Calculated properties

Q: What does rev-vdW-DF2//r²SCAN+rVV10 give for the reaction O-H* + Mo(NMe2)4 → O-Mo(NMe2)3* + HNMe2 (Mo(NMe2)4 = tetrakis(dimethylamido)molybdenum) at a full inhibitor layer of (dimethylamino)trimethylsilane (bound by SiMe3(NMe2) + H* → SiC3H9* + C2H7N; 2.7 per nm²) on a-Al2O3 slab with 7.2 surface OH per nm² (surface cell area 1.11 nm²) (remark: not checked against measurements; one patch of a glass that a learned potential made; the slab has a lower form)?
A: The transition-state energy relative to the separated reactants is 2.14 eV, the E_a from the adsorbed state is 2.74 eV, the ΔE_TS, inhibited minus uninhibited surface, each at its best site is 3.03 eV, the reaction energy with the products still adsorbed, referenced to the separated reactants is 1.65 eV and the reaction energy between isolated reactants and isolated products is 1.88 eV.

Task: estimate the optB88-vdW//r²SCAN+rVV10 result for the reaction O-H* + HfCp(NMe2)3 → O-Hf(C5H5)(NMe2)2* + HNMe2 (HfCp(NMe2)3 = (cyclopentadienyl)tris(dimethylamido)hafnium) at a full inhibitor layer of trichloro(propyl)silane (bound by Si(nPr)Cl3 + H* → SiC3H7Cl2* + HCl; 2.5 per nm²) on a-HfO2 slab with 6.7 surface OH per nm² (surface cell area 1.19 nm²) (remark: not checked against measurements; a higher saddle may lie on the way; a spectator ligand has slipped on or left its metal; an unconfirmed saddle; one patch of a glass that a learned potential made).
Answer: transition-state energy relative to the separated reactants 1.61 eV, E_a from the adsorbed state 2.69 eV and ΔE_TS, inhibited minus uninhibited surface, each at its best site 3.34 eV

Q: What does r²SCAN+rVV10 give for the reaction Ru(dmbd)(CO)3 → Ru(dmbd)(CO)2* + CO (Ru(dmbd)(CO)3 = tricarbonyl(2,3-dimethylbutadiene)ruthenium) at a full inhibitor layer of bis(dimethylamino)dimethylsilane (bound by SiMe2(NMe2)2 + H* → SiC4H12N* + C2H7N; 0.7 per nm²) on methylated amorphous SiO2 (a model of SiOCH), with 2.8 Si-CH3 and 1.4 OH per nm² (1.45 nm² cell) (remark: not checked against measurements; from a constrained structure, not a true saddle; one patch of a glass that a learned potential made; the constraint may raise the top; the slab may have a lower form; the true top may be higher)?
A: The transition-state energy relative to the separated reactants is 2.27 eV, the E_a from the adsorbed state is 2.88 eV and the ΔE_TS, inhibited minus uninhibited surface, each at its best site is 1.33 eV.

Task: estimate the PBE0-D3(BJ) on r²SCAN+rVV10 geometries result for the reaction Si-CH3 + H2O → Si-OH + CH4 of one molecule with one Si-CH3 bond in amorphous SiC:H with a hydrogen content of 42 at.% (simulation cell Si40C44H60) (single typical site: bond length 1.88 Å, Si under attack with 1 H and 3 C neighbors, departing C with 3 H and 1 Si neighbors at 109°, 111° and 115° to the bond) (remark: barely checked against measurements; the glass is a bond-switching model; probably about 0.2 eV too low, to judge by coupled cluster on molecules).
Answer: transition-state energy relative to the gas-phase molecule and pristine glass 2.41 eV and activation energy relative to the molecule's lowest-energy state next to the bond 2.39 eV